Computed values

Formula & Space group & System & Functional & Result \\
\hline
Hg$_{10}$GeTcTe$_{4}$S$_{8}$ & P1, triclinic & - & r2SCAN+rVV10 & bulk elastic modulus 34 GPa \\
YCuO$_{3}$ & C2/m, monoclinic & without spin polarization & DFT (r2SCAN) & volume 12 Å³ per atom \\
Hf15N16 & Im-3m & - & DFT (r2SCAN) & bulk elastic modulus 266 GPa \\
AlGeTe & R-3m, rhombohedral & - & r2SCAN+rVV10 & shear modulus μ 20 GPa; E-modulus 49 GPa \\
BaY$_{2}$CuO$_{5}$ (Y211) & Pnma, orthorhombic & - & hybrid DFT (HSE06) & theoretical electronic band gap 3.8 eV \\
HfCo$_{3}$B$_{2}$ (11-21) & P6/mmm, hexagonal & - & RPBE & RPBE E$_{ads}$(N$_{2}$, molecular) -0.51 eV \\
ScGaTe$_{2}$Se & Pnma, orthorhombic & - & DFT (r2SCAN) & total magnetic moment per atom 0.0 μ_B/atom \\
Mo$_{2}$O$_{5}$(SO$_{4}$) & P-1, triclinic & - & DD-r2SCANH with spin-orbit coupling & difference between the lowest direct and fundamental band gaps (E$_{dir}$ − E$_{g}$) in DD-r2SCANH 0.02 eV \\
CuMg$_{6}$Ni$_{11}$O$_{18}$ & P-1, triclinic & - & r2SCAN+U & maximum local moment m$_{max}$ 1.67 μ_B; spontaneous magnetization 0.04 T \\
LiYH4 & P-42c & - & hybrid DFT (HSE06) & theoretical minimum direct band gap 3.53 eV; theoretical band-gap energy (incl. SOC) 3.27 eV \\
HgCd$_{3}$In$_{5}$Ga$_{3}$S$_{16}$ & R3m, rhombohedral & - & DFT (r2SCAN) & bulk elastic modulus 76 GPa \\
SrMn$_{3}$InAl$_{7}$Te$_{16}$ & P1, triclinic & - & hybrid DFT (HSE06) & heat of formation -0.7 eV per atom \\